Simulation summary

indium tantalate (InTaO4) [Cmmm], +1.5% biaxial strain parallel to (001) / GGA-PBEsol / E_strained − E_unstrained 4.876 meV atom⁻¹ / mean biaxial stress (tension positive) 4.645 GPa
BaSr2O3 [P-3m1] / PET-OMat-S (machine-learned potential) / bulk modulus 76 GPa
Ir2InSn [P4/mmm] / GGA-PBEsol / volume 16.7 Å^3/atom
rhombohedral double perovskite Ba2BiTaO6, at 5 GPa / r²SCAN / lowest ω_opt(Γ) (< 0 if imaginary) 28.22 cm⁻¹ / average electronic part of the relative permittivity 5.146 / static refractive index n(0) averaged over directions 2.268 / double refraction (ne − no) -0.024
Ca2Zr3O8 [C2/m] / GGA-PBEsol / isotropic shear modulus μ (Hill approximation) 50.81 GPa / Hill Young's modulus EH 133.6 GPa / Hill-averaged Poisson ratio 0.315 / longitudinal wave speed cL in a polycrystal 6.556 km s⁻¹ / polycrystalline shear wave velocity 3.410 km s⁻¹
MgGa2Al2 [I4/mmm] / HSE / calculated band-gap energy 0.00 eV
V3B4 [Immm] / GGA-PBEsol / ΔHf -0.88 eV/atom; vs experiment: formation enthalpy -486.6 kJ/mol (298 K)
Pt2Cu3 [R-3m] / vdW-DF-C09 / N(E) within ~0.2 eV of EF 0.365 states/eV per atom
Ti4BN3 [R-3m] / GFN1-xTB (tight binding) / volume 9.6 Å^3/atom
BaInAl2Ge [Imm2] / r²SCAN / ΔHf -0.34 eV/atom
InGaAl2N4 [I-42m], +2.4% biaxial strain parallel to (001) / GW (G0W0 from r²SCAN) / calculated direct gap Eg,dir 3.225 eV
Zn5S2SeTe2 [Cm], +2% biaxial strain in the (001) plane / Stillinger-Weber (force field) / E_strained − E_unstrained 7.675 meV atom⁻¹ / mean biaxial stress (tension positive) 2.513 GPa